Simulation summary

crystal  case  functional  remark  result
La on Mo's site in amorphous Mo2C  mean over sites  PBEsol on r2SCAN geometries  not checked against measurements; a learned potential made the glass; only 1 site gave a value; sites were chosen for an easy hop of the host's atom  defect-pair binding energy with a neighbouring V_Mo (positive: attractive, negative: repulsive) 1.20 eV; E_m into a neighbouring V_Mo 0.25 eV; E_a(vacancy hop) − E_a(Mo self-hop), from barrier difference minus vacancy binding -1.66 eV
substitutional Hf on the Mo site in amorphous MoN  arithmetic mean over sites  PBEsol on r2SCAN geometries  not checked against measurements; a learned potential made the glass; some hops differ from the host atom's; sites were chosen for an easy hop of the host's atom  defect-pair binding energy with a neighbouring V_Mo (positive: attractive, negative: repulsive) 0.44 eV; E_a(vacancy hop) − E_a(Mo self-hop), from barrier difference minus vacancy binding -0.85 eV